Simulation summary

- copper indium sulfide (CuInS2) [Pna21], free carriers (electrons): r2SCAN + spin-orbit coupling (remark: The undoped crystal's own electrons and holes change the coefficient by 10 μV/K or more up to 10¹⁸ per cm³ at 600 K and up to 10¹⁹ at 900 K, and the second set's often at heavier doping and lower temperature too. Those values hang on the gap, and on giving electrons and holes the same relaxation time. r2SCAN usually makes a gap too narrow. HSE06 gives these bands a gap of 1.21 eV) absolute Seebeck coefficient S(T = 600 K) at doping level N = 1e+18 cm⁻³ -266 uV/K, absolute Seebeck coefficient S(T = 600 K) at doping level N = 1e+19 cm⁻³ -133 uV/K, absolute Seebeck coefficient S(T = 600 K) at doping level N = 1e+20 cm⁻³ -49 uV/K
- BaZn(CO3)2 [R-3], holes: r2SCAN + spin-orbit coupling (remark: The holes are so heavy that they may hop rather than move in bands, which the calculation assumes) absolute Seebeck coefficient S(T = 600 K) at doping level N = 1e+18 cm⁻³ 885 uV/K, absolute Seebeck coefficient S(T = 600 K) at doping level N = 1e+19 cm⁻³ 687 uV/K, absolute Seebeck coefficient S(T = 600 K) at doping level N = 1e+20 cm⁻³ 489 uV/K, absolute Seebeck coefficient S(T = 600 K) at doping level N = 1e+21 cm⁻³ 289 uV/K
- As4Si3 [P-43m], free carriers (electrons): r2SCAN + spin-orbit coupling (remark: The undoped crystal's own electrons and holes change the coefficient by 10 μV/K or more up to 10¹⁸ per cm³ at 600 K and up to 10¹⁹ at 900 K, and the second set's often at heavier doping and lower temperature too. Those values hang on the gap, and on giving electrons and holes the same relaxation time. r2SCAN usually makes a gap too narrow. HSE06 gives these bands a gap of 0.92 eV) absolute Seebeck coefficient S(T = 600 K) at doping level N = 1e+18 cm⁻³ -504 uV/K, absolute Seebeck coefficient S(T = 600 K) at doping level N = 1e+19 cm⁻³ -356 uV/K, absolute Seebeck coefficient S(T = 600 K) at doping level N = 1e+20 cm⁻³ -174 uV/K, absolute Seebeck coefficient S(T = 600 K) at doping level N = 1e+21 cm⁻³ -55 uV/K
- BF4Tl [Pnma], free carriers (electrons): HSE06 + spin-orbit coupling absolute Seebeck coefficient S(T = 600 K) at doping level N = 1e+18 cm⁻³ -642 uV/K, absolute Seebeck coefficient S(T = 600 K) at doping level N = 1e+19 cm⁻³ -444 uV/K, absolute Seebeck coefficient S(T = 600 K) at doping level N = 1e+20 cm⁻³ -252 uV/K, absolute Seebeck coefficient S(T = 600 K) at doping level N = 1e+21 cm⁻³ -96 uV/K
- LaOSe [Cmce], hole transport: r2SCAN + spin-orbit coupling (remark: The undoped crystal's own electrons and holes change the coefficient by 10 μV/K or more up to 10¹⁹ per cm³ at 900 K, and the second set's often at heavier doping and lower temperature too. Those values hang on the gap, and on giving electrons and holes the same relaxation time. r2SCAN usually makes a gap too narrow. HSE06 gives these bands a gap of 1.38 eV) absolute Seebeck coefficient S(T = 600 K) at doping level N = 1e+18 cm⁻³ 581 uV/K, absolute Seebeck coefficient S(T = 600 K) at doping level N = 1e+19 cm⁻³ 386 uV/K, absolute Seebeck coefficient S(T = 600 K) at doping level N = 1e+20 cm⁻³ 189 uV/K, absolute Seebeck coefficient S(T = 600 K) at doping level N = 1e+21 cm⁻³ 34 uV/K
- Al(IO3)3 [P63], holes: r2SCAN + spin-orbit coupling (remark: The holes are so heavy that they may hop rather than move in bands, which the calculation assumes) absolute Seebeck coefficient S(T = 600 K) at doping level N = 1e+18 cm⁻³ 805 uV/K, absolute Seebeck coefficient S(T = 600 K) at doping level N = 1e+19 cm⁻³ 606 uV/K, absolute Seebeck coefficient S(T = 600 K) at doping level N = 1e+20 cm⁻³ 408 uV/K, absolute Seebeck coefficient S(T = 600 K) at doping level N = 1e+21 cm⁻³ 207 uV/K
- GeSb2Se4 [R-3m], hole transport: HSE06 + spin-orbit coupling absolute Seebeck coefficient S(T = 600 K) at doping level N = 1e+18 cm⁻³ 311 uV/K, absolute Seebeck coefficient S(T = 600 K) at doping level N = 1e+19 cm⁻³ 260 uV/K, absolute Seebeck coefficient S(T = 600 K) at doping level N = 1e+20 cm⁻³ 173 uV/K, absolute Seebeck coefficient S(T = 600 K) at doping level N = 1e+21 cm⁻³ 73 uV/K
- indium gallium oxide (InGaO3) [R-3], hole transport: HSE06 + spin-orbit coupling absolute Seebeck coefficient S(T = 600 K) at doping level N = 1e+20 cm⁻³ 450 uV/K, absolute Seebeck coefficient S(T = 600 K) at doping level N = 1e+21 cm⁻³ 254 uV/K
- Na2SrMg(PO4)2 [C2/c], holes: r2SCAN + spin-orbit coupling (remark: The holes are so heavy that they may hop rather than move in bands, which the calculation assumes) absolute Seebeck coefficient S(T = 600 K) at doping level N = 1e+18 cm⁻³ 828 uV/K, absolute Seebeck coefficient S(T = 600 K) at doping level N = 1e+19 cm⁻³ 629 uV/K, absolute Seebeck coefficient S(T = 600 K) at doping level N = 1e+20 cm⁻³ 431 uV/K, absolute Seebeck coefficient S(T = 600 K) at doping level N = 1e+21 cm⁻³ 235 uV/K
- wurtzite BeO, free carriers (electrons): HSE06 + spin-orbit coupling absolute Seebeck coefficient S(T = 600 K) at doping level N = 1e+18 cm⁻³ -515 uV/K, absolute Seebeck coefficient S(T = 600 K) at doping level N = 1e+19 cm⁻³ -319 uV/K, absolute Seebeck coefficient S(T = 600 K) at doping level N = 1e+20 cm⁻³ -140 uV/K
- orpiment (As2S3) [P21/c], hole transport: r2SCAN + spin-orbit coupling absolute Seebeck coefficient S(T = 600 K) at doping level N = 1e+18 cm⁻³ 660 uV/K, absolute Seebeck coefficient S(T = 600 K) at doping level N = 1e+19 cm⁻³ 462 uV/K, absolute Seebeck coefficient S(T = 600 K) at doping level N = 1e+20 cm⁻³ 267 uV/K, absolute Seebeck coefficient S(T = 600 K) at doping level N = 1e+21 cm⁻³ 101 uV/K
- monazite-type BiO4P [P21/c], free carriers (electrons): r2SCAN + spin-orbit coupling absolute Seebeck coefficient S(T = 600 K) at doping level N = 1e+18 cm⁻³ -690 uV/K, absolute Seebeck coefficient S(T = 600 K) at doping level N = 1e+19 cm⁻³ -492 uV/K, absolute Seebeck coefficient S(T = 600 K) at doping level N = 1e+20 cm⁻³ -297 uV/K, absolute Seebeck coefficient S(T = 600 K) at doping level N = 1e+21 cm⁻³ -122 uV/K
- yttrium nitride (YN) [P63/mmc], hole transport: HSE06 + spin-orbit coupling absolute Seebeck coefficient S(T = 600 K) at doping level N = 1e+18 cm⁻³ 512 uV/K, absolute Seebeck coefficient S(T = 600 K) at doping level N = 1e+19 cm⁻³ 317 uV/K, absolute Seebeck coefficient S(T = 600 K) at doping level N = 1e+20 cm⁻³ 146 uV/K, absolute Seebeck coefficient S(T = 600 K) at doping level N = 1e+21 cm⁻³ 72 uV/K
- Rh3InPbS2 [R-3m], electrons: HSE06 + spin-orbit coupling absolute Seebeck coefficient S(T = 600 K) at doping level N = 1e+18 cm⁻³ -20 uV/K, absolute Seebeck coefficient S(T = 600 K) at doping level N = 1e+19 cm⁻³ -20 uV/K, absolute Seebeck coefficient S(T = 600 K) at doping level N = 1e+20 cm⁻³ -22 uV/K, absolute Seebeck coefficient S(T = 600 K) at doping level N = 1e+21 cm⁻³ -31 uV/K
- ordered Mg0.5Zn0.5GeO3 [C2/c], free carriers (electrons): HSE06 + spin-orbit coupling absolute Seebeck coefficient S(T = 600 K) at doping level N = 1e+18 cm⁻³ -445 uV/K, absolute Seebeck coefficient S(T = 600 K) at doping level N = 1e+19 cm⁻³ -252 uV/K, absolute Seebeck coefficient S(T = 600 K) at doping level N = 1e+20 cm⁻³ -92 uV/K
- Ag2BaSe2SiTe2 [C2], hole transport: r2SCAN + spin-orbit coupling (remark: The undoped crystal's own electrons and holes change the coefficient by 10 μV/K or more up to 10¹⁸ per cm³ at 600 K and up to 10¹⁹ at 900 K, and the second set's often at heavier doping and lower temperature too. Those values hang on the gap, and on giving electrons and holes the same relaxation time. r2SCAN usually makes a gap too narrow. HSE06 gives these bands a gap of 0.93 eV) absolute Seebeck coefficient S(T = 600 K) at doping level N = 1e+18 cm⁻³ 446 uV/K, absolute Seebeck coefficient S(T = 600 K) at doping level N = 1e+19 cm⁻³ 268 uV/K, absolute Seebeck coefficient S(T = 600 K) at doping level N = 1e+20 cm⁻³ 104 uV/K
- Cu2GeS2Te2Zn [C2], hole transport: HSE06 + spin-orbit coupling absolute Seebeck coefficient S(T = 600 K) at doping level N = 1e+18 cm⁻³ 607 uV/K, absolute Seebeck coefficient S(T = 600 K) at doping level N = 1e+19 cm⁻³ 411 uV/K, absolute Seebeck coefficient S(T = 600 K) at doping level N = 1e+20 cm⁻³ 230 uV/K, absolute Seebeck coefficient S(T = 600 K) at doping level N = 1e+21 cm⁻³ 105 uV/K
- Y2Ge2O7 [P43212], electrons: r2SCAN + spin-orbit coupling absolute Seebeck coefficient S(T = 600 K) at doping level N = 1e+18 cm⁻³ -489 uV/K, absolute Seebeck coefficient S(T = 600 K) at doping level N = 1e+19 cm⁻³ -294 uV/K, absolute Seebeck coefficient S(T = 600 K) at doping level N = 1e+20 cm⁻³ -123 uV/K
- brookite O2Ti [Pbca], hole transport: r2SCAN + spin-orbit coupling absolute Seebeck coefficient S(T = 600 K) at doping level N = 1e+18 cm⁻³ 731 uV/K, absolute Seebeck coefficient S(T = 600 K) at doping level N = 1e+19 cm⁻³ 534 uV/K, absolute Seebeck coefficient S(T = 600 K) at doping level N = 1e+20 cm⁻³ 342 uV/K, absolute Seebeck coefficient S(T = 600 K) at doping level N = 1e+21 cm⁻³ 185 uV/K
- cobalt phosphide (CoP2) [P21/c], free carriers (electrons): HSE06 + spin-orbit coupling absolute Seebeck coefficient S(T = 600 K) at doping level N = 1e+18 cm⁻³ -722 uV/K, absolute Seebeck coefficient S(T = 600 K) at doping level N = 1e+19 cm⁻³ -550 uV/K, absolute Seebeck coefficient S(T = 600 K) at doping level N = 1e+20 cm⁻³ -353 uV/K, absolute Seebeck coefficient S(T = 600 K) at doping level N = 1e+21 cm⁻³ -159 uV/K
- russellite Bi2O6W, hole transport: HSE06 + spin-orbit coupling (remark: The holes are so heavy that they may hop rather than move in bands, which the calculation assumes) absolute Seebeck coefficient S(T = 600 K) at doping level N = 1e+18 cm⁻³ 800 uV/K, absolute Seebeck coefficient S(T = 600 K) at doping level N = 1e+19 cm⁻³ 602 uV/K, absolute Seebeck coefficient S(T = 600 K) at doping level N = 1e+20 cm⁻³ 403 uV/K, absolute Seebeck coefficient S(T = 600 K) at doping level N = 1e+21 cm⁻³ 205 uV/K
- ordered Sr0.5Ca0.5Ga2O4 [Imm2], hole transport: r2SCAN + spin-orbit coupling absolute Seebeck coefficient S(T = 600 K) at doping level N = 1e+18 cm⁻³ 798 uV/K, absolute Seebeck coefficient S(T = 600 K) at doping level N = 1e+19 cm⁻³ 600 uV/K, absolute Seebeck coefficient S(T = 600 K) at doping level N = 1e+20 cm⁻³ 402 uV/K, absolute Seebeck coefficient S(T = 600 K) at doping level N = 1e+21 cm⁻³ 208 uV/K
- C2H2N8O3Pb [C2/c], electrons: HSE06 + spin-orbit coupling absolute Seebeck coefficient S(T = 600 K) at doping level N = 1e+18 cm⁻³ -714 uV/K, absolute Seebeck coefficient S(T = 600 K) at doping level N = 1e+19 cm⁻³ -516 uV/K, absolute Seebeck coefficient S(T = 600 K) at doping level N = 1e+20 cm⁻³ -318 uV/K, absolute Seebeck coefficient S(T = 600 K) at doping level N = 1e+21 cm⁻³ -125 uV/K
- O6SrTeZr [P-31c], hole transport: r2SCAN + spin-orbit coupling absolute Seebeck coefficient S(T = 600 K) at doping level N = 1e+18 cm⁻³ 803 uV/K, absolute Seebeck coefficient S(T = 600 K) at doping level N = 1e+19 cm⁻³ 604 uV/K, absolute Seebeck coefficient S(T = 600 K) at doping level N = 1e+20 cm⁻³ 406 uV/K, absolute Seebeck coefficient S(T = 600 K) at doping level N = 1e+21 cm⁻³ 212 uV/K